DFT results

amorphous InGaZnO4 of low density (5.53 g/cm³), O atom (neighbours Zn at 2.03 Å (which has 4 O), In at 2.05 Å (4 O), In at 2.10 Å (5 O); 2.81 Å from the defect) at an O vacancy holding one H (charge +1; as H on metal; the missing O was bonded to 3 In and 1 Ga; nearest metals Ga at 1.9 Å, In at 2.3 Å, In at 2.4 Å, In at 2.5 Å and In at 3.0 Å) / r2SCAN (remark: not checked against measurements; a learned potential made the glass; without the cell's charged background, about 0.2 eV higher per unit of positive charge; with the core hole its sign may differ) / initial-state ΔBE(O 1s) vs. the O mean in the defect-free film: 0.38 eV / initial-state O 1s core-level binding energy shift relative to the same atom in the defect-free structure: 0.53 eV